DFT (r2SCAN) gives a (100) slab of CoCuAl in P2_1/m, #11 (film thickness 15.4 Å) a nearest-neighbor distance averaged over all atoms of 2.461 Å, a slab thickness d between the centres of the outermost atoms of 14.30 Å and a shortest interatomic distance of 2.418 Å.

r2SCAN+rVV10 gives a two-dimensional structure of MnNiSTe in R3m, #160 (1 monolayer) (remark: doubtful) a magnetization M of 0.86 μ_B/atom.

HSE06@PBE predicts that a two-dimensional structure of SnZnSSe in R3m, #160 (1 monolayer) (remark: doubtful) has a valence band maximum below the vacuum level of 6.11 eV.

r2SCAN+rVV10 gives the (11-20) surface of KNaCd2Sb2 in P-3m1 (9.6 Å film) an electron affinity χ of 3.04 eV.